When Cu$_{5}$Rb$_{3}$Se$_{5}$ [C222$_{1}$, no. 20] is calculated with r2SCAN+rVV10, the bulk modulus is 32 GPa.
When BiInCs$_{2}$ [I4$_{1}$cd, no. 110] is calculated with r2SCAN+rVV10, the bulk modulus is 12 GPa.